DFT results

According to LDA, Zr2I2BrCl (P1) (remark: doubtful: it includes the strain energy of another functional's geometry) has an enthalpy of formation of -1.5 eV atom⁻¹.
At the r2SCAN level, a Li_Nb center in A15 triniobium germanide (Pm-3n, cubic) (substituted fraction x = 1/24) shows an electronic density of states near the Fermi level (within about 0.4 eV) of 0.883 states/eV per atom.
According to PBEsol, VWO5 (C2/c, monoclinic) has an average volume per atom of 14 Å³ per atom.
According to N12-SX, the Cs2NaScH6(110) surface (Fm-3m, cubic) (12.5 Å thick film) has an electron affinity χ of 1.5 eV.
According to PBEsol, TaMoN2 (P-3m1, trigonal) has an average volume per atom of 10 Å³ per atom.
At the HSE06 level, a Ge_Sb center in Sc2AsSb (R-3m, rhombohedral) (substituted fraction x = 1/7) (remark: doubtful: it includes the strain energy of another functional's geometry) shows an energy of substitution of 1.0 eV.
At the r2SCAN+rVV10 level, Sc4Cu2ZnAl (R-3m, rhombohedral) shows an enthalpy of formation of -0.4 eV atom⁻¹.
According to vdW-DF3-opt2, BeCd3Te4 (I-42m, tetragonal) (remark: doubtful: it includes the strain energy of another functional's geometry) has an enthalpy of formation of -0.4 eV atom⁻¹.